DFT results

## LaRuAl4 (#51)
DFT-r2SCAN results
mean interband ε2 from 800 to 2500 nm: 22

## Y3Au2Al7 (#65)
DFT-r2SCAN results
mean interband ε2 from 800 to 2500 nm: 34

## Hf2Zn3Ga3 (Pmmm)
DFT-r2SCAN results
mean interband ε2 from 800 to 2500 nm: 12

## ZrTiPd2Cu2In2 (#115)
DFT-r2SCAN results
mean interband ε2 from 800 to 2500 nm: 30

## Hf8RhCu3 (#123)
DFT-r2SCAN results
mean interband ε2 from 800 to 2500 nm: 39

## Sc4PdGe3 (#25)
DFT-r2SCAN results
mean interband ε2 from 800 to 2500 nm: 33

## Pd9Cu2Sn (#123)
DFT-r2SCAN results
mean interband ε2 from 800 to 2500 nm: 60

## Pa6P2Te3S (#12)
r2SCAN+rVV10 results
mean interband ε2 from 800 to 2500 nm: 29